Computed values

LDA gives the (110) surface of Ge5Te6 (C2/m) (5.8 Å film) (remark: doubtful: it includes the strain energy of another functional's geometry) a γ_surf of 0.4 J/m². r²SCAN predicts that Al1 In1 P1 Sb1 (Cm) has an average electron effective mass of 0.25 m₀. r²SCAN gives Zr4Sb2AsP (P-3m1) a mean density of states in a window of roughly ±0.2 eV centred on EF of 0.239 states/eV per atom. r2SCAN+rVV10 predicts that Sb substituting for Ge (8-fold site) in Ca2ScPd4Ge3 (P-4m2) (16.7% Sb) has a mean density of states in a window of roughly ±0.4 eV centred on EF of 0.511 states/eV per atom. PBEsol gives Re substituting for Lu in M-type LuTaO4 (C2/c) (12.5% Re) a cell spin magnetic moment of 2 μB. HSE06 gives a (1 0 0) slab of Al4 Ga1 N5 (I-4) (13.9 Å thick film) a mean NN distance of 1.866 angstrom, a height difference between the highest and lowest nuclei in the film of 13.35 angstrom and a shortest interatomic contact of 1.808 angstrom. r²SCAN predicts that a (1 0 0) slab of Cu1 Ga2 Sc2 (P4/mbm) (6.4 Å thick film) has a mean NN distance of 2.609 angstrom, a height difference between the highest and lowest nuclei in the film of 5.300 angstrom and a shortest interatomic contact of 2.469 angstrom. PBEsol predicts that Al2 Co3 Ga1 (P4/mmm) has a bulk modulus B0 of 197 GPa. r²SCAN predicts that a (010) film of Tl4InI5 (about 10 Å thick, with Na for the outermost In) has an electron affinity of 2.8 eV. r2SCAN+D3(BJ) predicts that a sheet of Br2 F1 Y1 (P63/mmc) (3-layer slab) has a cleavage energy of 0.2 J/m². As measured, undoped YCuO2 (phase not stated) has an optical gap of 3.5 eV. r²SCAN predicts that an aluminum substitutional on copper in delafossite YCuO2 (R-3m) (sublattice concentration 1/7) has a computed maximum bandgap in the neighbourhood of the Fermi energy of 1.349 eV and a computed E_gap (HOMO-LUMO) of 1.349 eV. HISS predicts that a (1 0 0) slab of Au2 P1 Rb1 Se4 (I222) (12.8 Å thick film) (remark: doubtful: it includes the strain energy of another functional's geometry) has a γ_surf of 0.2 J/m². MACE-MPA-0+D3(BJ) (machine-learned potential) predicts that Zr3Ti2S10 (C2/m) has a shear modulus (VRH average) of 24.25 GPa, a Young's modulus (Voigt–Reuss–Hill average) of 61.75 GPa and a Voigt-Reuss-Hill Poisson ratio ν_VRH of 0.273. r2SCAN+SOC gives a (0 1 0) slab of Au1 Pd5 (C2/m) (4.1 Å thick film) a computed Eg of 0.0 eV. HISS predicts that a (0 0 1) slab of Al2 Co1 Ru2 (I4/mmm) (14.0 Å thick film) has a magnetic moment of 0.5 μ_B/atom. HSE06 gives Co1 Ge4 Mo1 (Pmc21) (remark: doubtful: it includes the strain energy of another functional's geometry) a ΔEf of 0.0 eV per atom. PET-MAD-S 1.6 (machine-learned potential) predicts that the (001) surface of ScCu2Si (Cmcm) (6.3 Å film) has a γ_surf of 1.9 J/m². HSE06 predicts that a phosphorus substitutional on oxygen (5-fold site) in Mg6 O8 Zr1 (Fm-3m) (sublattice concentration 1/32) has a computed maximum bandgap in the neighbourhood of the Fermi energy of 2.304 eV, a computed E_gap (HOMO-LUMO) of 1.868 eV, a cell spin magnetic moment of 1 μB and a maximum local spin moment of 0.521 μB. HSE12s predicts that the (010) surface of Li3BrI2 (Imm2) (13.1 Å film) has a computed Eg of 5.4 eV. PBEsol predicts that a (11-20) slab of Co5 Rh2 (R-3m) (5.1 Å thick film) has a work function φ of 4.6 eV. TM predicts that F6 Hf1 Ti1 (Fm-3m) has a mean density of states in a window of roughly ±0.4 eV centred on EF of 0.451 states/eV per atom, a spin polarization ratio near the Fermi energy of 99.02 % and a maximum local spin moment of 1.532 μB. rMS-RPBEl predicts that a sheet of Mo2 Se3 Te1 (Pm) (3-layer slab) (remark: doubtful) has a work function φ of 5.1 eV. r²SCAN gives a neutral yttrium antisite on the indium site in Co1 In3 Y8 (P63mc) (24-atom cell, chemical potentials of the pure elements) a defect formation enthalpy ΔHf of 3.1 eV. LDA predicts that a (11-20) slab of Cu1 H6 Ir1 K2 (P-3m1) (11.3 Å thick film) has a γ_surf of 0.4 J/m². r2SCAN+SOC predicts that a (1 0 0) slab of Ag3 Ca1 In1 (I4mm) (8.2 Å thick film) (remark: doubtful: it includes the strain energy of another functional's geometry) has a γ_surf of 0.8 J/m². r2SCAN-L predicts that a (1 0 0) slab of Ag1 Al1 (C2/m) (12.2 Å thick film) has a computed Eg of 0.0 eV. SCAN+rVV10 predicts that a (1 0 0) slab of I3 K2 Na1 (Immm) (4.8 Å thick film) has an ionisation energy of 6.1 eV. HSE06 gives a (0001) slab of Ag2 S2 Sr1 (P-3m1) (13.8 Å thick film) a computed smallest direct gap of 1.846 eV. DD-RSH-CAM predicts that a gallium substitutional on boron in hexagonal Mg3BN3 (sublattice concentration 1/8) has a computed maximum bandgap in the neighbourhood of the Fermi energy of 3.326 eV and a computed E_gap (HOMO-LUMO) of 3.326 eV. N12 predicts that a sheet of Hf1 S1 Se3 Ti1 (Pm) (3-layer slab) has a mean density of states in a window of roughly ±0.2 eV centred on EF of 0.152 states/eV per atom. r²SCAN predicts that La3Ga3Al8 (Immm) has a mean density of states in a window of roughly ±0.4 eV centred on EF of 0.323 states/eV per atom. LDA predicts that V2MnBr6 (C2/m) (remark: not the ground state; doubtful: the moment doesn't fit the electron count, so bands are partly filled on this k-mesh) has a maximum local spin moment of 4.593 μB.